Calculated properties

## hydrogenated amorphous silicon, with 10% H (modelled as H12Si108), reaction Si-H + H2S → Si-SH + H2 of one molecule with one Si-H bond, at one 1.49 Å bond picked for a low transition state, with the attacked Si bonded to 1 H and 3 Si, and the leaving H to 1 Si, in the product
r²SCAN+rVV10 results
remark: a learned potential made the glass
distance from the attacked Si to the molecule's S: 2.20 Å